DFT results

1. gaseous Mo(SiBrCl2)Br3: ωB97X-D3(BJ) permanent electric dipole moment (μ) 2.08 D
2. initially bare Al(100), after adsorbing 0.8 Br per nm², 1.27 nm² cell: RPBE//r2SCAN+rVV10 (remark: r2SCAN+rVV10 missed its lab check on level shifts) work function 4.29 eV, Δφ vs. the unmodified surface 0.05 eV
3. the reaction Ni(CO)4* → Ni(CO)3* + CO* on Si-terminated NiSi2(111) precovered with 5.2 H per nm², 1.15 nm² cell: rev-vdW-DF2 (remark: this method missed its lab check on clean surfaces' barriers; an adsorbed state may be short-lived) E_a from the adsorbed reactant 0.37 eV
4. a-InGaZnO4 with 6.9 surface OH sites per nm², band of the O-H stretch of hydrogen-bonded OH bonded to two Zn (one mode per cell) at the reacting site after the step O-H* + O-ZnEt* → (O)2Zn* + C2H6 (earlier: ZnEt2 binds at O-H and loses Et as C2H6), 1.2 nm² supercell: r2SCAN+rVV10 (remark: one small patch, and a learned potential made the glass; the product may have lower forms) average length of the bonds undergoing the stretching vibration 0.970 Å, longitudinal interatomic force constant (Cartesian IFC) of the bond 46.0 eV/Å², d(H···O) 2.16 Å
5. CH2CCHCCH2* → CH2CCHCCH* + H* on Al/Cu-terminated η2-CuAl(001) (axes b < c < a): rev-vdW-DF2 (remark: this method missed its lab check) E_a from the adsorbed reactant 1.46 eV
6. α-quartz SiO2, C–H complex (C_Si–H_i), spin-polarized, total moment 1 μB at charge state 0 and 0 μB at charge state -1, not the lowest-energy structure but a metastable one at charge state 0: r2SCAN meta-GGA (remark: one charge is never the lowest (negative U); this method missed its lab check) transition level ε(−1/0) measured from the VBM 3.73 eV, transition level ε(−1/0) measured down from the CBM 2.87 eV
7. Si-terminated ZrSi2(021) surface with one Si atom at 5.6 Å depth replaced by Sn, c < a < b setting: r2SCAN+rVV10 on rescaled rev-vdW-DF2 geometries (remark: the same calculation in rev-vdW-DF2 missed its lab check on pure metals) E_f(Sn_Si) with μ_Sn from solid α-Sn and μ_Si from solid Si 1.34 eV
8. clean m-HfO2(-111), C atom (bonded to 3 H and C) of intact adsorbed Pt(MeCp)Me3, θ = 0.76 nm⁻²: HSE06 ΔSCF on r2SCAN+rVV10 geometries (remark: its lab check passed, but had no case like this) C 1s core-level binding energy (CLBE, from the surface's pre-adsorption vacuum level, aligned to one measured peak) 290.36 eV